Simulation summary

At the DD-RSH-CAM with spin-orbit coupling level, Br2SSe [Cc, #9] shows a calculated energy band gap of 3.09 eV.